DFT results

Within HISS, the point defect Ni_{Si} in zinc blende SiGe (atomically ordered alloy, net magnetization 2 μB/cell (q = 0), 1 μB/cell (q = -1)) (remark: the same atoms are lower as another defect; the spin is unsure; other motions may carry the capture; such barriers missed their lab check, and real ones can be far lower) is found to have a Marcus electron-capture barrier, q = 0 of 0.98 eV.
Within B3LYP-D4/C-PCM, the first transition state in the aqueous cleavage of the Si-O bond of Si(OH)2-O in the ring Si(OH)2O(Si(OH)2O)2 (a cluster model of strained SiO2) by water (helped by H3PO4) (3 further explicit waters, etchant at 1 mol/L, associative path; at this point: Si-O forms) is found to have a length of the Si–O bond to the leaving group of 1.680 Å, an absolute value of the imaginary frequency of 107 cm-1, a bond-forming Si–O distance of 2.283 Å and an angle θ between the incipient bond and the bond to the leaving group (LG) of 179 °.
Within CCSD(T)//ωB97X-D3(BJ), electron-impact ion-pair formation from gas-phase Ta(O)H2 giving TaH2⁺ and O⁻ (remark: not checked against measurements; some of this molecule's thresholds have a large triples correction) is found to have a thermodynamic threshold (T = 0 K) of 14.56 eV.
Within r2SCAN+rVV10, rutile TiO2 with 1 Er for Ti and 1 Ta for Ti in 8 formula units (lowest arrangement found, stress-free, space group Cm) (remark: not checked against measurements; 4f levels left out) is found to have an O weight at the valence band maximum (VBM) of 0.98 and a Ti contribution to the conduction band minimum of 0.92.
Within optB88-vdW//rev-vdW-DF2, the dissociation of CH2CCC* into CH2C* and C2* on the Ni/Si-terminated NiSi(111) surface precovered with 13.0 Si atoms per nm² (A = 1.16 nm²) (remark: not checked against measurements; the surface itself rearranges) is found to have a reaction energy for separately adsorbed reactants and products of 0.19 eV.
Within B2GP-PLYP-D3(BJ)//ωB97X-D3(BJ), gaseous GeS (name: germanium monosulfide) (remark: not checked against measurements) is found to have an adiabatic ionization energy (AIE) of 9.93 eV, a vertical electron affinity (VEA) of 0.42 eV, an adiabatic electron affinity (AEA) of 0.58 eV and a first VDE of the corresponding monoanion of 0.64 eV.
the gas-phase dissociation BEt3 → BEt2 + C2H5 was studied in B2GP-PLYP-D3(BJ)//ωB97X-D3(BJ) (remark: not checked against measurements), where its BDE at 0 K equals 4.15 eV.
Within B2GP-PLYP-D3(BJ)//ωB97X-D3(BJ), the gas-phase ion-pair formation e⁻ + TaF5(py) → TaF5⁻ + pyridine⁺ + e⁻ (py: pyridine) (remark: not checked against measurements) is found to have a thermodynamic threshold (T = 0 K) of 9.57 eV.